Task: estimate the PBEsol result for the (010) surface of GeSi₅ (P2₁/m) (7.7 Å film, hydrogen-capped).
Answer: surface energy relative to the bulk and H2 molecules 0.195 J/m²

Q: What does PET-OMAD-S (machine-learned potential) give for the (100) surface of Si (P2₁/m) (14.2 Å film, hydrogen-capped)?
A: The surface energy relative to the bulk and H2 molecules is 0.058 J/m².

Q: What does r2SCAN give for the (001) surface of Ge (P42/mnm) (10.0 Å film, hydrogen-capped)?
A: The surface energy relative to the bulk and H2 molecules is 0.147 J/m².

Task: estimate the LDA result for the (100) surface of Sn₃Ge₂Si (I4̄m2) (8.6 Å film, hydrogen-capped) (remark: doubtful: it includes the strain energy of another functional's geometry).
Answer: surface energy relative to the bulk and H2 molecules 0.227 J/m²

Q: What does MACE-MPA-0 (machine-learned potential) give for the (101̄0) surface of ordered Sn₀.₅Ge₀.₂₅Si₀.₂₅ (P3̄m1) (3.7 Å film, hydrogen-capped)?
A: The surface energy relative to the bulk and H2 molecules is 0.150 J/m².